Calculated properties

At the r²SCAN+rVV10 level, orthorhombic Sm8CrTe13Cl (Cmc2_1, no. 36) shows a magnitude of the Cr spin magnetic moment with spin-orbit coupling, excluding 4f moments of 3.11 μB and a net spin magnetic moment with spin-orbit coupling, excluding 4f moments of 3.00 μB per formula unit.

According to r²SCAN+rVV10, Cs2Er2NpS6 (C2/m) has a magnitude of the Np spin magnetic moment with spin-orbit coupling, excluding 4f moments of 2.80 μB.

According to r²SCAN, monoclinic Pm3Os2O10 (C2/m, no. 12) has a magnitude of the Os spin magnetic moment with spin-orbit coupling, excluding 4f moments of 0.50 μB.

According to r²SCAN, cubic TmIr (Pm-3m, no. 221) has a magnitude of the Ir spin magnetic moment with spin-orbit coupling, excluding 4f moments of 0.16 μB and a net spin magnetic moment with spin-orbit coupling, excluding 4f moments of 0.11 μB per formula unit.